Computed values

MACE-MPA-0 (machine-learned potential) run on orthorhombic Mg2ZnO3 (Cmc21), (100) surface plane, film 14.7 angstroms in thickness finished: surface energy γ = 1.34 J m⁻²
HSE run on cubic ScRhZn4 (F-43m), neutral rhodium on the zinc site, cell size N_atoms = 24 finished: calculated largest spacing between adjacent energy levels near the Fermi level = 0.390 eV, calculated ε(lowest unoccupied) − ε(highest occupied) = 0.000 eV
r²SCAN-L run on orthorhombic Ga5AlSb6 (Pmm2), silicon substituting for aluminum, 1-in-4 replacement (remark: doubtful: it includes the strain energy of another functional's geometry) finished: substitutional energy = 1.37 eV
OFR2 run on rhombohedral Ti2SbS (R3m), neutral antimony interstitial, vs. pure elements, 52 atoms/cell (remark: doubtful: it includes the strain energy of another functional's geometry) finished: formation energy = 5.29 eV
DFT-LDA run on tetragonal Sc2Cu2In (P4/mbm), (100) surface plane, film 10.7 angstroms in thickness finished: calculated bandgap energy = 0.00 eV
r²SCAN run on monoclinic Ba4Sr3MgSi4 (Pm) finished: E_f = -0.44 eV/atom
r²SCAN run on orthorhombic Ba2TaAs3 (Cmcm), neutral arsenic on the tantalum site, vs. pure elements, 24 atoms/cell finished: formation energy = 3.07 eV
HSE run on Sc2FeCo3, slab cut parallel to the (10-10) plane, thickness t ≈ 8 Å (ordered-cell indices) finished: total magnetic moment per atom = 1.06 Bohr magnetons per atom
r²SCAN+D3(BJ) run on SrZn3Ga (I4mm), Al substituting for Ga, 1 in 5 finished: substitutional energy = 0.47 eV
HSE run on La3Ni4Si2 (C2/m), (010) surface, 4.0 Å film finished: calculated bandgap energy = 0.00 eV
HSE run on rhombohedral MnHfF6 (R-3), (10-10) surface plane, film 6.7 angstroms in thickness finished: ionization potential (IP) = 8.77 eV
r²SCAN run on hexagonal Zr4InC2S (P-6m2), neutral zirconium on the indium site, vs. pure elements, 32 atoms/cell finished: formation energy = 1.69 eV